{"compound": "cleavage by HF₂⁻ with NH₄⁺ of the Si–N bond of Si(OSiH₃)₂(NH₂)–NHSiH₃, a silicon oxynitride cluster, in aqueous medium", "system": "3 further explicit waters, etchant at 1 mol/L, its parts already together, associative path", "method": "r2SCAN-D4/SMD//B3LYP-D4", "remark": "this method missed its lab check; probably overstates the barrier, as another protonated group would leave first; ωB97M-V's Si-N barriers are far below those from measured etch rates", "Gibbs energy barrier at 25 °C (largest rise from the reactants or any minimum reached first) [kJ/mol]": 35.3, "log10 of the Eyring rate per bond in s⁻¹ (25 °C, 1 mol/L of preassociated etchant)": 6.6}
{"compound": "alpha-quartz SiO₂", "system": "Mg replacing Si adjacent to P replacing Si (Mg_Si–P_Si), net spin 0 μB at charge +1 and 1 μB at charge 0, in a metastable form at charge 0", "method": "DD-r2SCAN", "remark": "it has rearranged away from the named sites; a lower electronic state was found; such values missed their lab check", "vertical emission energy if radiative (electron capture at charge +1) [eV]": 1.79, "vertical photoionization energy (hole release from charge +1) [eV]": 8.79}